Computed values

binary-encounter-Bethe (BEB) theory on Hartree-Fock orbitals with an ωB97M-V threshold gives gaseous POF3 (name: phosphoryl fluoride) (remark: not checked against measurements) a total cross section for ionization by electron impact at 200 eV of 5.65 Å², a total cross section for ionization by electron impact at 500 eV of 3.76 Å² and a total cross section for ionization by electron impact at 1000 eV of 2.41 Å².
binary-encounter-Bethe (BEB) theory on Hartree-Fock orbitals with an ωB97M-V threshold gives gaseous TaOF3 (name: trifluorooxotantalum) (remark: not checked against measurements; Hartree-Fock's electronic state may differ from DFT's) a total cross section for ionization by electron impact at 200 eV of 6.84 Å², a total cross section for ionization by electron impact at 500 eV of 4.54 Å² and a total cross section for ionization by electron impact at 1000 eV of 2.90 Å².